formula  system  method  remark  quadrupole coupling C_Q of ¹⁷O [MHz]
a-In–Ga–Zn–O with cation ratio In:Ga:Zn = 1:3:6  O atom (bonded to 1 In and 3 Zn; 3.33 Å from the defect) at an O vacancy (charge 0; the missing O was bonded to 4 Zn; nearest metals Zn at 1.6 Å, Zn at 1.7 Å, Zn at 1.8 Å, Zn at 1.9 Å and Zn at 2.7 Å)  LAK on r2SCAN geometries  such values missed their lab check; a learned potential made the glass  -3.70